monoclinic ZrO₂, pair made of a lanthanum-on-zirconium substitution and a nitrogen-on-oxygen substitution, charge +3, spin 1/2, on the O site with 3 Zr at a mean 2.09 Å, about C1 symmetry, nucleus: O with 4 Zr at 2.11 to 2.29 Å, 2.56 Å from the atom with the most spin
functional: r2SCAN on HSE06 geometries
eQV_zz/h at the ¹⁷O nucleus: -0.89 MHz
net spin within the atom's Voronoi cell: 0.018 electrons